Calculated properties

| Crystal | Space group | Case | Functional | Mobility of holes at 300 K by AMSET along the second-best axis [cm²/(V s)] | Share of polar phonons in the pure crystal's scattering of holes at 300 K [%] | Rate at which polar phonons scatter holes in the pure crystal at 300 K [per ps] | Mobility with 10¹⁹ holes per cm³ at 300 K by AMSET [cm²/(V s)] | Conductivity with 10¹⁹ holes per cm³ at 300 K by AMSET [S/cm] | Peak power factor with holes at 300 K by AMSET along the best axis [μW/(cm K²)] |
|---|---|---|---|---|---|---|---|---|---|
| BeSnP2 | I-42d | temperature: 300, carriers: holes, doping: 19 | r²SCAN | 284 | 91 | 13.8 | 138 | 221 | 32.6 |
| cubic Zn4OSe3 | P-43m | temperature: 300, carriers: holes, doping: 19 | r²SCAN | 27 | 91 | 65.5 | 29 | 46 | 12.7 |
| rhombohedral ZnIn2SnO6 | R3 | temperature: 300, carriers: holes, doping: 19 | r²SCAN | 4 | 88 | 116.5 | 2 | 4 | 6.4 |
| BeGeN2 | Pna21 | temperature: 300, carriers: holes, doping: 19 | r²SCAN | 78 | 83 | 9.5 | 29 | 46 | 25.0 |
| SrPo | Fm-3m | temperature: 300, carriers: holes, doping: 19 | r²SCAN | 40 | 99 | 103.8 | 109 | 175 | 16.6 |
| chalcopyrite CuAlSe2 | I-42d | temperature: 300, carriers: holes, doping: 19 | r²SCAN | 44 | 98 | 30.0 | 34 | 54 | 17.1 |
| tetragonal AgMg2AlTe4 | I-42m | temperature: 300, carriers: holes, doping: 19 | r²SCAN | 34 | 94 | 51.5 | 34 | 54 | 15.5 |